Compound & Space group & Case & Theory & Result & experiment \\
\hline
CaPd5 & P6/mmm & - & SevenNet-0 (machine-learned potential) & wavenumber of the lowest-lying optical phonon at the Brillouin zone centre (negative if imaginary) -35.41 cm-1 & - \\
Na2CO3 & C2/m & +3% uniaxial strain along [001] & PBEsol & wavenumber of the lowest-lying optical phonon at the Brillouin zone centre (negative if imaginary) -73.04 cm-1; ε_∞ (isotropic average) 2.361; zero-frequency electronic refractive index (directional average) 1.536 & unstrained Na2CO3 (C2/m): refractive index 1.535 (powder) \\
SbInSe2Te & - & two-dimensional structure, in-plane ε_xx = ε_yy = +1% & PBEsol & wavenumber of the lowest-lying optical phonon at the Brillouin zone centre (negative if imaginary) 25.73 cm-1 & - \\
ordered CdTe0.75Se0.25 & P-43m & under biaxial strain of -3% in the (111) plane & LDA & wavenumber of the lowest-lying optical phonon at the Brillouin zone centre (negative if imaginary) 28.55 cm-1 & - \\